Q: What does optPBE-vdW give for Ba2Zn7Cd (space group P-4m2)?
A: The density of states within about 0.2 eV of the Fermi level is 0.745 states/eV per atom.

Q: What does DFT (PBEsol) give for NbV4Ir (space group F-43m)?
A: The density of states within about 0.2 eV of the Fermi level is 1.269 states/eV per atom, the shear modulus (Hill average) is 82.45 GPa, the Young's modulus (Hill average) is 220.4 GPa, the elastic constant C11 is 331.6 GPa, the elastic constant C12 is 171.9 GPa and the elastic constant C44 is 84.25 GPa.

Q: What does r2SCAN+SOC give for CaLaSe2 (space group #123) (-0.75% (001) biaxial strain)?
A: The density of states within about 0.2 eV of the Fermi level is 0.340 states/eV per atom, the mean Fermi velocity is 7.125 10⁵ m/s, the energy relative to the unstrained cell is 1.635 meV/atom and the mean in-plane stress, positive in tension is -1.298 GPa.

Q: What does DFT-LDA give for TaV2C2 (space group Immm) (on the lattice of ZrV2C2)?
A: The density of states within about 0.2 eV of the Fermi level is 0.490 states/eV per atom.